Computed values

| Compound | Space group | Case | lab value | Functional | Result |
|---|---|---|---|---|---|
| Sc2CO | I41/amd | - | - | r²SCAN | cell volume per atom 12 Å3/atom |
| L12 VIr$_{3}$ | - | - | - | r²SCAN | average vacancy-set energy 2.64 eV |
| ThP2O7 | Pca21 | - | ThP2O7 (α, cubic, Pa-3): density = 4.06 g/cm³ (powder) | r²SCAN | theoretical density 3.84 g cm⁻³; formation energy with respect to competing phases 15 meV atom⁻¹; cohesive energy 6.23 eV per atom |
| cubic PtAlSi | F-43m, no. 216 | interstitial H atom (H$_{i}$) | - | r²SCAN | binding energy for single-H insertion -1.04 eV; excess volume of the cell with one added H atom over the pristine cell 5.5 Å³; net cell magnetic moment change ΔM for one added H atom 0.00 μB |